DFT results

Formula & Symmetry & System & Theory & Remark & Result \\
\hline
Sn$_2$SiGeO$_8$ & Immm, no. 71 & - & r²SCAN & - & hole conductivity effective mass (directional harmonic mean) 1.375 m0; modulus of rigidity (Hill average) 126.7 GPa; polycrystalline Young's modulus (Hill) 323.9 GPa; highest Γ-point phonon frequency of the simulation cell 834.8 1/cm; excess enthalpy over a mechanical mixture of Cmmm SnSiO$_4$ and Cmmm SnGeO$_4$ 3.119 meV atom⁻¹ \\
Sc$_2$GeSiO$_7$ & Cm, no. 8 & - & revPBE & doubtful & hole conductivity effective mass (directional harmonic mean) 3.024 m0 \\
FeTeS & Pmn21 & - & GGA-PBEsol & doubtful: the gap is so narrow that the bands may be inverted & hole conductivity effective mass (directional harmonic mean) 0.864 m0 \\
SrHfTaNbO$_8$ & Cm, no. 8 & - & GGA-PBEsol & doubtful & hole conductivity effective mass (directional harmonic mean) 3.506 m0 \\
YSiGeTaO8 & I-4m2 & - & GGA-PBE & - & hole conductivity effective mass (directional harmonic mean) 2.610 m0; excess enthalpy over a mechanical mixture of I$\bar{4}$m2 YSi$_2$TaO$_8$ and I$\bar{4}$m2 YGe$_2$TaO$_8$ 11.28 meV atom⁻¹ \\
InGa$_2$AlO$_6$ & R3, no. 146 & - & TPSS & - & hole conductivity effective mass (directional harmonic mean) 2.485 m0 \\
MgCl$_2$ & Pna2$_1$, no. 33 & - & GGA-PBEsol & doubtful & hole conductivity effective mass (directional harmonic mean) 4.348 m0 \\
WMoTe4 & C2/m & - & DFT-LDA & doubtful & hole conductivity effective mass (directional harmonic mean) 1.379 m0 \\
Cd$_2$Al$_3$CrS$_8$ & R$\bar{3}$m, no. 166 & - & GGA-PBE & - & hole conductivity effective mass (directional harmonic mean) 1.357 m0; modulus of rigidity (Hill average) 34.14 GPa; polycrystalline Young's modulus (Hill) 89.67 GPa; highest Γ-point phonon frequency of the simulation cell 410.5 1/cm; largest atomic spin magnetic moment 2.677 Bohr magnetons; excess enthalpy over a mechanical mixture of Fd$\bar{3}$m CdCr$_2$S$_4$ and Fd$\bar{3}$m CdAl$_2$S$_4$ -2.304 meV atom⁻¹ \\
BaSrCaMoO$_6$ & F$\bar{4}$3m, no. 216 & - & GGA-PBE & doubtful & hole conductivity effective mass (directional harmonic mean) 1.712 m0 \\
ZnGeSn2O6 & R3 & - & r²SCAN & - & hole conductivity effective mass (directional harmonic mean) 1.926 m0 \\
Rb$_2$KAsClF$_5$ & I4mm, no. 107 & - & r²SCAN & - & hole conductivity effective mass (directional harmonic mean) 2.992 m0 \\
ordered GeS$_{0.5}$Se$_{0.5}$ & P2$_1$/m, no. 11 & nanosheet, 1L & DFT-LDA & - & hole conductivity effective mass (directional harmonic mean) 0.142 m0 \\
r-BN & - & nanosheet, layer count 3 & vdW-DF2 & - & hole conductivity effective mass (directional harmonic mean) 1.085 m0 \\
α-ZrNBr & - & nanosheet, layer count 2 & r2SCAN+D3(BJ) & - & hole conductivity effective mass (directional harmonic mean) 0.529 m0 \\
SnO$_2$ & P6$_3$mc, no. 186 & nanosheet, layer count 3 & r2SCAN+D3(BJ) & doubtful & hole conductivity effective mass (directional harmonic mean) 7.132 m0 \\